DFT results

Q: What does r²SCAN give for stannic sulfide (P21, no. 4)?
A: The mean distance from the S site to its 2 nearest neighbours is 2.417 Å.

Task: estimate the r²SCAN result for CaFeOS (P21, no. 4).
Answer: mean distance from the S site to its 2 nearest neighbours 2.431 Å

Task: estimate the r²SCAN result for Ta2S5 (C2/m).
Answer: mean distance from the S site to its 2 nearest neighbours 2.358 Å

Q: What does GGA-PBEsol give for NaAuS2 (C2/m, no. 12)?
A: The mean distance from the S site to its 2 nearest neighbours is 2.354 Å.